DFT results

- Ta2Mo2S5Te3 (Cm): PBE+D3(BJ) unit-cell edge length a 26.35 Å, unit cell dimension b 3.265 Å, lattice parameter c 5.801 Å
- BN (P-6m2, hexagonal): rev-vdW-DF2 unit-cell edge length a 2.511 Å, lattice parameter c 6.476 Å, density 2.332 g/cm3, mean NN distance 1.449 Å, average distance from B to its 3 nearest neighbors 1.449 Å [measured: a = 2.504, c = 6.661 Å (α, hexagonal); BN (phase not stated): density 2.25 g/cm³ (300 K)]
- ordered GaTe0.5Se0.5 (P6_3mc, hexagonal): r2SCAN+D3(BJ) unit-cell edge length a 3.918 Å, lattice parameter c 16.52 Å, density 5.232 g/cm3, mean NN distance 2.495 Å, average spacing between adjacent layers 8.260 Å
- Nb2Ta2CN3 (P3m1, trigonal): GGA-PBE unit-cell edge length a 2.980 Å, lattice parameter c 11.53 Å
- zinc-blende AlN: GGA-PBEsol unit-cell edge length a 4.388 Å, density 3.223 g/cm3, mean NN distance 1.900 Å, average distance from Al to its 4 nearest neighbors 1.900 Å [measured: a = 4.38 Å (zincblende, 298 K); AlN (point group 6mm, P63mc): density 3.26 g/cm³]
- Sn2S3Se (P3m1), P substituting for Se, 1 in 4: r2SCAN+D3(BJ) unit-cell edge length a 3.671 Å, lattice parameter c 12.16 Å, mean dopant-site bond length (CN = 3) 2.610 Å, ΔV_atom/V_atom -0.700 %
- GaScO3 (R3c, rhombohedral): GGA-PBE unit-cell edge length a 5.229 Å, lattice parameter c 13.96 Å, density 4.902 g/cm3, mean NN distance 1.980 Å, minimum nearest-neighbour distance 1.954 Å
- CaIn2Si2 (P4mm): GGA-PBEsol unit-cell edge length a 4.357 Å, lattice parameter c 7.154 Å
- ordered Ga0.5Al0.5N (Cm, monoclinic), substitutional Si on the Ga site (Si_Ga) (site 1 of 3), 1/9 substitution: r²SCAN unit-cell edge length a 11.56 Å, unit cell dimension b 3.143 Å, lattice parameter c 7.450 Å, mean dopant-site bond length (CN = 4) 1.774 Å, ΔV_atom/V_atom 0.011 %
- WIn6O12 (R-3, rhombohedral): GGA-PBE unit-cell edge length a 9.650 Å, lattice parameter c 9.065 Å, density 7.255 g/cm3, mean NN distance 2.045 Å, average distance from In to its 6 nearest neighbors 2.223 Å [measured: a = 9.48, c = 8.941 Å (rhombohedral, powder, X-ray diffraction)]
- Ga5In2P7 (Imm2, orthorhombic): r²SCAN unit-cell edge length a 3.940 Å, unit cell dimension b 27.73 Å, lattice parameter c 5.566 Å
- Pd: r²SCAN unit-cell edge length a 3.914 Å [measured: a = 3.89 Å (fcc, 298 K)]
- ordered In0.8Al0.2P (Cm, monoclinic): GGA-PBE unit-cell edge length a 7.173 Å, unit cell dimension b 4.142 Å, lattice parameter c 17.08 Å
- ordered InP0.75As0.125Sb0.125 (Cm, monoclinic): GGA-PBE unit-cell edge length a 28.16 Å, unit cell dimension b 4.291 Å, lattice parameter c 7.439 Å, density 4.827 g/cm3, mean NN distance 2.600 Å, conventional unit cell angle β 95.08 °
- Ti3S5Se (P3m1, trigonal), substitutional Cl on the S site (Cl_S) (site 2 of 5), 1/20 substitution: PBE+D3(BJ) unit-cell edge length a 3.380 Å, lattice parameter c 16.92 Å, mean dopant-site bond length (CN = 3) 2.512 Å, ΔV_atom/V_atom 1.010 %
- ordered Cd0.5Zn0.5O (P3m1, trigonal), substitutional P on the O site (P_O) (next to 4 Zn), 1/16 substitution: r²SCAN unit-cell edge length a 3.429 Å, lattice parameter c 11.42 Å, mean dopant-site bond length (CN = 4) 2.271 Å, ΔV_atom/V_atom 3.338 %